Simulation summary

Q: What does WC give for a P_{Te} center (site 1 of 4) in MgBeCd₂Te₄ in P1, triclinic (1 in 16) (remark: doubtful: it includes the strain energy of another functional's geometry)?
A: The substitution energy is 1.35 eV.

Task: estimate the optB88-vdW result for a Sc_{Zr} center (site 1 of 2) in Zr₃Ta₄C₇ in C2/m, monoclinic (1 in 9) (remark: doubtful: it includes the strain energy of another functional's geometry).
Answer: substitution energy -0.07 eV

Task: estimate the SevenNet-0+D3(BJ) (machine-learned potential) result for N substituting for O (site 3 of 3) in Rb2LiAsO4 in Cmc21 (1 in 24).
Answer: substitution energy 4.57 eV

Q: What does GGA-PBEsol give for a Mo_{Ti} center in beta-Ti₃Au (1 in 24)?
A: The substitution energy is 0.23 eV.

Q: What does WC give for a Ti_{Cr} center (site 2 of 2) in MgCr₄S₈ in R-3m, rhombohedral (1 in 8) (remark: doubtful: it includes the strain energy of another functional's geometry)?
A: The substitution energy is -2.17 eV.

Q: What does GGA-PBEsol give for a Sn_{Ge} center (site 2 of 5) in Ge₅Si in P2₁, monoclinic (1 in 20)?
A: The substitution energy is 0.35 eV.

Q: What does rev-vdW-DF2 give for Br substituting for Se (site 3 of 3) in Ga4Se3S in Pmc21 (1 in 12) (remark: doubtful: it includes the strain energy of another functional's geometry)?
A: The substitution energy is 0.81 eV.

Task: estimate the r²SCAN result for Sr substituting for Ba in BaCa2Au2 in Cmc21 (1 in 6).
Answer: substitution energy 0.00 eV

Q: What does r²SCAN+rVV10 give for Co substituting for Ni (site 3 of 3) in WNi7 in P-6m2 (1 in 21) (remark: doubtful: a missing or small moment may come from starting with too little spin, or none)?
A: The substitution energy is 0.38 eV.

Task: estimate the r²SCAN result for an Al_{B} center in manganese diboride in P6/mmm, hexagonal (1 in 16) (remark: doubtful).
Answer: substitution energy 3.61 eV

Task: estimate the GGA-PBEsol result for Ni substituting for Ta in TaB2 in P-3m1 (1 in 18).
Answer: substitution energy 1.25 eV

Q: What does HSE give for a Pb_{Ga} center in Zr₄GaGe₇ in C2, monoclinic (1 in 4)?
A: The substitution energy is 1.25 eV.

Task: estimate the MACE-MPA-0 (machine-learned potential) result for Li substituting for Zn in Sc4Zn in I4/mmm (1 in 5).
Answer: substitution energy 1.02 eV

Task: estimate the r²SCAN result for a Sn_{In} center (site 7 of 7) in In₇AsSb₆ in Cm, monoclinic (1 in 21).
Answer: substitution energy 0.93 eV

Task: estimate the HSE result for a N_{O} center (site 1 of 2) in Ca₅VO₆ in C2/m, monoclinic (1 in 24) (remark: not the ground state).
Answer: substitution energy 4.01 eV

Q: What does TM give for an As_{Sb} center (site 1 of 2) in In₆AlP₅Sb₂ in P1, triclinic (1 in 4) (remark: doubtful: it includes the strain energy of another functional's geometry)?
A: The substitution energy is -0.48 eV.

Q: What does GGA-PBEsol give for an As_{S} center in palladium sulfide in P-3m1, trigonal (under +2% of biaxial strain in the (0001) plane, 1 in 18)?
A: The substitution energy is -0.17 eV.

Task: estimate the r²SCAN+rVV10 result for a Ni_{Mn} center in lanthanum manganite in Pnma, orthorhombic (1 in 8).
Answer: substitution energy 1.78 eV

Q: What does HSE give for a Ge_{Si} center (4-fold site) in IrNiSi₄ in R-3m, rhombohedral (1 in 16) (remark: doubtful: it includes the strain energy of another functional's geometry)?
A: The substitution energy is 0.63 eV.

Task: estimate the MACE-MPA-0 (machine-learned potential) result for a Ba_{Rb} center in Rb₂CdFCl₃ in Immm, orthorhombic (1 in 10).
Answer: substitution energy -2.12 eV

Task: estimate the r²SCAN result for an Al_{Nb} center in HfNbTe₄ in P-3m1, trigonal (1 in 4) (remark: doubtful: it includes the strain energy of another functional's geometry).
Answer: substitution energy 0.56 eV

Task: estimate the r²SCAN result for a Re_{Mn} center in LaYMn₄Si₄ in P4/mmm, tetragonal (1 in 12).
Answer: substitution energy -0.21 eV

Task: estimate the GGA-PBEsol result for a P_{O} center (site 4 of 5) in Bi₂Se₃O₁₀ in C2/c, monoclinic (1 in 20).
Answer: substitution energy 4.15 eV

Task: estimate the PET-OMat-S (machine-learned potential) result for Bi substituting for As (site 1 of 2) in Ca8As5Se in I-4 (1 in 10).
Answer: substitution energy 0.95 eV

Q: What does HSE give for a P_{O} center (site 2 of 3) in double perovskite calcium orthotellurate (1 in 24)?
A: The substitution energy is 6.63 eV.

Q: What does DFT-LDA give for an In_{Cd} center (next to 4 Te) in ordered Cd₀.₈Zn₀.₂Se₀.₂Te₀.₈ in I-4m2, tetragonal (1 in 20) (remark: doubtful: it includes the strain energy of another functional's geometry)?
A: The substitution energy is 0.78 eV.

Task: estimate the optPBE-vdW result for a Co_{Si} center in Fe₂Al₃Si in Fd-3m, cubic (1 in 4).
Answer: substitution energy 1.18 eV

Task: estimate the HSE result for a Fe_{Ga} center (next to 6 Ga and 6 Ti) in Ti₃TaGa₂N₂ in P3m1, trigonal (1 in 8).
Answer: substitution energy 1.02 eV

Task: estimate the GGA-PBEsol result for a Ni_{Co} center in Ti₂Rh₂CoCuAl₂ in P-4m2, tetragonal (1 in 4).
Answer: substitution energy 0.08 eV

Task: estimate the HSE result for an In_{Cd} center in RaCd₂Sb₂ in P-3m1, trigonal (1 in 12) (remark: doubtful: it includes the strain energy of another functional's geometry).
Answer: substitution energy 0.66 eV

Task: estimate the MACE-MPA-0 (machine-learned potential) result for a Mg_{Ag} center in Ag₂GeSTe₂ in Cm, monoclinic (1 in 12).
Answer: substitution energy -1.65 eV

Task: estimate the r²SCAN+rVV10 result for Ag substituting for Pd in FePtPdCu in I-4m2 (1 in 8) (remark: doubtful: it includes the strain energy of another functional's geometry).
Answer: substitution energy 0.95 eV